With HSE06 (relaxed in HSE06) + transition-state theory with r2SCAN prefactors, we obtain for Cl_O in a-InGaZnO4 (cooling rate 270 K/ps) (per-site values, averaged) (remark: a learned potential made the glass; not checked against measurements; a lower hop is often missed; one hop doesn't show how mobile it is) a log10 Γ for the lowest-barrier hop of Cl to another site, Γ in s⁻¹, q = +1, 100 °C of -11.2, a log10 Γ for the lowest-barrier hop of Cl to another site, Γ in s⁻¹, q = +1, 250 °C of -4.2 and a log10 Γ for the lowest-barrier hop of Cl to another site, Γ in s⁻¹, q = +1, 400 °C of -0.3.